We ran PBEsol on ordered Mg₀.₁₂₅Zn₀.₈₇₅S₀.₇₅Se₀.₂₅ (P3m1) and found that its elastic Debye temperature is 322.6 K. When KICl (Cm) is calculated with HSE06, the elastic Debye temperature is 96.26 K. We ran PBEsol on Nb3MoC2N2 (Pmm2) and found that its elastic Debye temperature is 629.6 K. We ran HSE06 on AuAgCu2 (P4/mmm) and found that its elastic Debye temperature is 220.8 K. When Cu2CdGeS3Se (Cm) is calculated with LC-ωPBE, the elastic Debye temperature is 309.8 K. We ran PBEsol on YAuCu (I4mm) and found that its elastic Debye temperature is 218.5 K. We ran HSE03 on KCuO (Cmcm) and found that its elastic Debye temperature is 197.3 K. When Na₂Li₂CaP₂ (R-3m) is calculated with PBEsol, the elastic Debye temperature is 465.8 K. We ran PBEsol on MgScAuCu (F-43m) and found that its elastic Debye temperature is 282.8 K. When NbMo2C2N (Amm2) is calculated with PBEsol, the elastic Debye temperature is 799.5 K. When IrRh (P-6m2) is calculated with r2SCAN, the elastic Debye temperature is 379.1 K. When V₂Ru₂PtAu₃ (Fmmm) is calculated with SevenNet-l3i5 (machine-learned potential), the elastic Debye temperature is 234.1 K. We ran r2SCAN on HgHfF6 (R-3) (remark: doubtful: it relaxed to a cell whose proportions differ from the given one's by over 8%) and found that its elastic Debye temperature is 158.6 K. We ran PBEsol on SbRhF₆ (R-3) and found that its elastic Debye temperature is 256.4 K. We ran PBEsol on Ga₆AsSb₅ (Pmm2) and found that its elastic Debye temperature is 258.3 K. When CsInS₂ (R-3m) is calculated with LDA, the elastic Debye temperature is 248.7 K.